DFT results

Calculations on an interstitial Si atom located within the sheet of suspended monolayer MoSi2N4 with r2SCAN+rVV10 (remark: the same atoms are lower as another defect; not checked against measurements) yield a binding energy of the free neutral atom to the sheet (positive if bound) of -2.74 eV.
With GGA-PBEsol, we obtain for TiO2 in its anatase form ((001) layer biaxially strained by -0.5%, I41/amd space group) (remark: not checked against measurements) a strain-induced energy change ΔE from the zero-stress state of 1.5 meV per formula unit and a mean in-plane stress (positive for tension) of -1.4 GPa.